Simulation summary

Q: What does GGA-PBEsol give for CdMgS2 (space group R3m)?
A: The stiffness matrix element C33 is 93.52 GPa, the stiffness matrix element C44 is 15.01 GPa, the Poisson's ratio (Voigt–Reuss–Hill average) is 0.368, the speed of sound (longitudinal, polycrystalline) is 4.852 km/s, the transverse acoustic velocity vT in polycrystalline form is 2.214 km/s and the elastic Debye temperature θD is 259.4 K.